First-principles data

When PdCrO2 (space group R-3m) is calculated with DFT (r2SCAN), the heat of formation is -1.69 eV per atom.
We ran r²SCAN+rVV10 with HSE06 band edges on the TaN(10-10) (P-6m2)/hexagonal CuScO2(10-10) interface (remark: this method failed a lab check: a barrier's change between two metals on one substrate) and found that its n-type Schottky barrier is 2.67 eV and its p-type Schottky barrier is 0.982 eV.
We ran r²SCAN+rVV10 on face-centered cubic Pt(111)/scheelite-type CaWO4(112), fit 2 and found that its shortest nearest-neighbor distance across the interface is 2.00 Å and its interface dipole (ID) is 0.699 eV.
We ran a dielectric-dependent hybrid+SOC on the interface of PbHfO3 with Pb0.5Sr0.5HfO3 on a (001) Ba0.5Ca0.5HfO3 substrate and found that its valence band offset ΔE_v (positive if lower in Pb0.5Sr0.5HfO3) is -0.0503 eV, its computed band gap E_g of PbHfO3 is 3.58 eV and its computed band gap E_g of Pb0.5Sr0.5HfO3 is 4.23 eV.
When cubic AlP(110)/rhombohedral MoS2(0001) is calculated with r²SCAN+rVV10, the ideal work of separation is 0.250 J/m2, the shortest nearest-neighbor distance across the interface is 3.31 Å and the interface dipole (ID) is -0.0678 eV.
When hexagonal Cd(0001)/cubic TaN(100) is calculated with r²SCAN+rVV10, the ideal work of separation is 1.20 J/m2, the shortest nearest-neighbor distance across the interface is 2.58 Å and the ΔΦ (Cd relative to TaN) is 0.979 eV.
We ran r²SCAN+rVV10 on P-6m2 NbN(10-11) on I4/m Ti5Se4(110) and found that its ideal work of separation is 2.22 J/m2, its shortest nearest-neighbor distance across the interface is 2.18 Å and its ΔΦ (NbN relative to Ti5Se4) is -0.115 eV.
When a tetragonal AlInAs2(100) [zincblende (110)]/orthorhombic Pb3O4(100) stack is calculated with r²SCAN+rVV10 with HSE06 band edges, the valence band offset ΔE_v (positive if lower in Pb3O4) is 0.800 eV and the conduction band offset ΔE_c (positive if lower in Pb3O4) is 0.456 eV.